Calculated properties

crystal; system; functional; remark; ¹⁷O C_Q [MHz]; quadrupolar asymmetry parameter ηQ
non-crystalline InGaZnO4; "O atom (bonded to 2 In and 2 Zn; 2.99 Å from the defect) at interstitial H (charge +1; as a hydroxyl; nearest metals Ga at 2.3 Å, Zn at 2.4 Å, Zn at 2.6 Å, In at 2.8 Å and In at 2.8 Å)"; r²SCAN; "such values missed their lab check; a learned potential made the glass; includes a lasting rearrangement of the glass"; 1.12; 0.82